Computed values

Within MACE-MPA-0 (machine-learned potential), Sr₂TiGeO₆ (space group #225) (remark: without LO-TO splitting) is found to have a highest-frequency Γ mode without LO–TO splitting of 764 cm⁻¹.
CdBiSbTe (space group #160) (lattice fixed to that of CdInSbTe) was studied in PBEsol (remark: without LO-TO splitting), where its highest-frequency Γ mode without LO–TO splitting equals 180 cm⁻¹.
PtAg₂CuAl₄ (space group #156) was studied in PBEsol (remark: without LO-TO splitting), where its highest-frequency Γ mode without LO–TO splitting equals 350 cm⁻¹.
Within r²SCAN, Ra3SrO4 (space group Cmmm) (remark: without LO-TO splitting) is found to have a highest-frequency Γ mode without LO–TO splitting of 408 cm⁻¹.
Within EAM (force field), MoNi₂ (space group #191) (remark: without LO-TO splitting) is found to have a highest-frequency Γ mode without LO–TO splitting of 259 cm⁻¹.
BaPb₂N₂ (space group #164) was studied in HSE06 (remark: without LO-TO splitting), where its highest-frequency Γ mode without LO–TO splitting equals 480 cm⁻¹.
Within PBEsol, La₃Bi₆SbAs₂ (space group #12) ((010)-plane biaxial strain: -0.5%) (remark: without LO-TO splitting) is found to have a highest-frequency Γ mode without LO–TO splitting of 136 cm⁻¹.
Within MACE-MPA-0 (machine-learned potential), Mg2Hg2S3Se (space group R3m) (-1% biaxial strain in the (11-20) plane) (remark: without LO-TO splitting) is found to have a highest-frequency Γ mode without LO–TO splitting of 339 cm⁻¹.
Ru₂CuAl₃ (space group #65) (lattice fixed to that of Ru₂AuAl₃) was studied in r²SCAN (remark: without LO-TO splitting), where its highest-frequency Γ mode without LO–TO splitting equals 358 cm⁻¹.
Zn₂GaAl (space group #12) was studied in HSE06 (remark: without LO-TO splitting), where its highest-frequency Γ mode without LO–TO splitting equals 250 cm⁻¹.
Within vdW-DF3-opt1, CaMg₂PAs (space group #156) (remark: without LO-TO splitting) is found to have a highest-frequency Γ mode without LO–TO splitting of 310 cm⁻¹.
Within r²SCAN, Ag₃PS₄ (space group #215) ((111)-plane biaxial strain: +1%) (remark: without LO-TO splitting) is found to have a highest-frequency Γ mode without LO–TO splitting of 476 cm⁻¹.